Simulation summary

Task: estimate the r2SCAN+rVV10 result for orthorhombic CdCsErSe<sub>3</sub> [Cmcm, no. 63].
Answer: volume per atom 31 A^3/atom

Q: What does r2SCAN shifted to the HSE06 gap give for monoclinic MnSc<sub>2</sub>Se<sub>4</sub> [C2/m, no. 12]?
A: The theoretical onset–gap separation (E<sub>onset</sub> − E<sub>gap</sub>) is 0.33 eV, the direct-transition absorption onset at α = 10 × 10⁴ cm⁻¹ is 2.58 eV, the α<sub>dir</sub>(589 nm) is 2.2 per μm and the limiting efficiency of a 0.5-micrometre-thick solar cell based on the direct absorption spectrum is 19.2 %.

Task: estimate the r2SCAN+rVV10 result for Cs3Ac2PaTe6 [C2/m].
Answer: volume per atom 44 A^3/atom

Q: What does r2SCAN+rVV10 give for AlOCl [Pca21]?
A: The mean Al Bader volume is 3.8 Å3, the mean O Bader volume is 16.6 Å3 and the mean Cl Bader volume is 34.6 Å3.

Task: estimate the r²SCAN result for tetragonal AlPd<sub>2</sub>Pt<sub>6</sub> [P4<sub>2</sub>/mnm, no. 136].
Answer: L* 87, CIELAB red-green coordinate a* 0.00, CIELAB yellow-blue coordinate b* 5 and C* (CIELAB color) 5

Task: estimate the r²SCAN result for cubic CoCu<sub>3</sub>S<sub>4</sub> [P-43m, no. 215].
Answer: theoretical E<sub>gap</sub> 0.0 eV

Task: estimate the r2SCAN shifted to the HSE06 gap result for tetragonal Cl<sub>4</sub>K<sub>2</sub>O<sub>2</sub>Os [I4/mmm, no. 139].
Answer: ordinary refractive index at 589 nm 1.83 and n<sub>c</sub>(589 nm) 2.11
When it is measured, the refractive index is 1.757 (tetragonal, single crystal, at 589.3 nm, in the basal plane) and the refractive index is 1.665 (tetragonal, single crystal, at 589.3 nm, along c).

Q: What does r2SCAN+rVV10 give for Ba2Cu3AgSb4 [P-4m2]?
A: The plasma energy ħω_p is 4.37 eV, the root-mean-square Fermi velocity is 7.40 ×10⁵ m/s, the ρ·λ is 20.4 ×10⁻¹⁶ Ω m², the lowest plasma frequency ω<sub>p</sub> is 2.37 eV, the highest plasma frequency ω<sub>p</sub> in any direction is 5.09 eV and the ρ<sub>0λ</sub> along the best axis is 15.4 ×10⁻¹⁶ Ω m².

Task: estimate the r2SCAN+U result for Fr2RbCeCl6 [Fm-3m].
Answer: total magnetic moment per atom 0.1 μB per atom

Q: What does r²SCAN give for orthorhombic AuIn<sub>2</sub>Mg [Cmcm, no. 63]?
A: The number of 5d electrons per gold atom in filled states is 9.6, the gold 5d band centre (filled states only, Fermi level at zero) is -5.46 eV, the number of 5s electrons per indium atom in filled states is 1.2, the indium 5s band centre (filled states only, Fermi level at zero) is -5.88 eV, the number of 5p electrons per indium atom in filled states is 2.5 and the indium 5p band centre (filled states only, Fermi level at zero) is -3.47 eV.

Q: What does r²SCAN give for cubic Fe<sub>2</sub>VZn [Fm-3m, no. 225]?
A: The closest Fe–Zn contact distance is 2.54 Å and the closest V–Fe contact distance is 2.54 Å.

Task: estimate the r²SCAN result for tetragonal FeGa<sub>2</sub>MgRh<sub>4</sub> [P4/mmm, no. 123].
Answer: number of 3d electrons per iron atom in filled states 6.4, iron 3d band centre (filled states only, Fermi level at zero) -3.85 eV, number of 4d electrons per rhodium atom in filled states 8.5, rhodium 4d band centre (filled states only, Fermi level at zero) -2.67 eV, number of 4s electrons per gallium atom in filled states 1.2 and gallium 4s band centre (filled states only, Fermi level at zero) -7.40 eV

Q: What does r2SCAN+rVV10 give for rhombohedral Bi<sub>2</sub>MgTe<sub>4</sub> [R-3m, no. 166]?
A: The number of 6s electrons per bismuth atom in filled states is 2.0, the occupied Bi 6s band centre relative to the VBM is -10.84 eV, the number of 6p electrons per bismuth atom in filled states is 2.6, the number of 5s electrons per tellurium atom in filled states is 1.9, the occupied Te 5s band centre relative to the VBM is -10.73 eV and the number of 5p electrons per tellurium atom in filled states is 4.6.

Q: What does r²SCAN give for Mg2PSe [Cmmm]?
A: The E<sub>hull</sub> is 108 meV atom⁻¹, the cohesion energy is 3.32 eV/atom and the calculated density is 3.10 g/cm3.

Q: What does r2SCAN shifted to the HSE06 gap give for tetragonal O<sub>6</sub>PtScTa [P4<sub>2</sub>nm, no. 102]?
A: The static refractive index n(0) is 2.33, the ε<sub>∞</sub> is 5.42, the refractive index n (λ = 589 nm) is 2.42, the static electronic birefringence is 0.146, the Δn at 589 nm is 0.161 and the Abbe no. is 18.

Q: What does r²SCAN give for monoclinic Cu<sub>4</sub>Ga<sub>2</sub>LaY<sub>2</sub> [C2/m, no. 12]?
A: The interband contribution to ε<sub>2</sub> at 3 eV is 6.6 and the interband contribution to ε<sub>2</sub> at 5 eV is 7.3.

Task: estimate the r²SCAN result for W4Cr3 [P6/mmm].
Answer: maximum ρλ over the transport axes 10.3 ×10⁻¹⁶ Ω m²

Task: estimate the r²SCAN result for rhombohedral Co<sub>3</sub>CuNi<sub>2</sub>S<sub>8</sub> [R3m, no. 160].
Answer: D(E<sub>F</sub>) 0.49 per eV per atom

Task: estimate the r²SCAN result for MgCo2Ga2 [P4/mbm].
Answer: D(E<sub>F</sub>) 0.31 per eV per atom

Q: What does r²SCAN give for tetragonal AuNbRh<sub>2</sub> [P4/mmm, no. 123]?
A: The absorption cross section per unit volume of a small sphere in water from 400 to 700 nm is 6.4 μm²/μm³ and the absorption cross section per unit volume of a small sphere in water from 700 to 1350 nm is 2.2 μm²/μm³.

Task: estimate the r2SCAN+U result for monoclinic MgMnO<sub>12</sub>V<sub>4</sub> [C2, no. 5].
Answer: site-resolved magnetic moment (Mn) 4.13 Bohr magnetons

Q: What does HSE give for C12H14BrNO2 [P21]?
A: The theoretical smallest direct band-gap energy E<sub>g</sub>,dir is 3.97 eV and the theoretical band-gap energy (incl. SOC) is 3.97 eV.

Task: estimate the r2SCAN+rVV10 result for the 121Sb Mössbauer spectrum of Y4Sb2PTe [P2/m].
Answer: mean IS (vs. InSb) 1.56 mm/s

Task: estimate the r²SCAN result for Ti2Cr4Ge3C3 [C2/c].
Answer: closest Cr–C contact distance 2.02 Å, closest Ti–C contact distance 2.11 Å and closest Cr–Ge contact distance 2.61 Å

Task: estimate the r2SCAN+rVV10 result for C16H12BrNO3 [P-1].
Answer: volume per atom 10 A^3/atom

Q: What does r²SCAN give for monoclinic P<sub>4</sub>Ru [C2/c, no. 15]?
A: The Bader partial charge averaged over Ru sites is 0.19 e and the Bader partial charge averaged over P sites is -0.05 e.

Q: What does r2SCAN+rVV10 give for Tl5Br2Cl3 [C2/m]?
A: The number of 6s electrons per thallium atom in filled states is 1.9, the occupied Tl 6s band centre relative to the VBM is -3.78 eV, the number of 6p electrons per thallium atom in filled states is 0.8, the number of 4p electrons per bromine atom in filled states is 5.4, the occupied Br 4p band centre relative to the VBM is -1.87 eV and the number of 3p electrons per chlorine atom in filled states is 5.4.

Task: estimate the r²SCAN result for hexagonal Rh<sub>3</sub>Y<sub>2</sub>Zn [P6<sub>3</sub>/mmc, no. 194].
Answer: closest Rh–Zn contact distance 2.57 Å and closest Y–Rh contact distance 2.96 Å

Q: What does HSE give for KTi2Br8 [P-1]?
A: The theoretical smallest direct band-gap energy E<sub>g</sub>,dir is 1.44 eV.

Task: estimate the r²SCAN result for Ti2VAl3 [Cmmm].
Answer: closest Ti–V contact distance 2.75 Å, closest Ti–Al contact distance 2.77 Å and distance between nearest aluminum atoms 2.78 Å

Q: What does r2SCAN+rVV10 give for PdSe2 [R-3m]?
A: The closest Pd–Se contact distance is 2.51 Å.

Q: What does r2SCAN+U give for triclinic Cl<sub>8</sub>Li<sub>2</sub>NpSn [P-1, no. 2]?
A: The number of 3p electrons per chlorine atom in filled states is 5.4 and the occupied Cl 3p band centre relative to the VBM is -2.51 eV.